TaPtSe3Te in Cm
functional: r²SCAN+D3(BJ)
shortest bond length from Ta to its first coordination sphere: 2.447 Å
maximum distance from Ta to its first-shell neighbors: 3.083 Å